Computed values

With r2SCAN, we obtain for LaSb2O4Cl (P4/mmm) an E_form of -2.12 eV atom⁻¹.
In the lab, Pb3Na (Pm-3m) shows a band gap of 0 eV (cubic, a metal, no gap). With r2SCAN, we obtain for Pb3Na (Pm-3m) a calculated electronic band gap of 0.00 eV.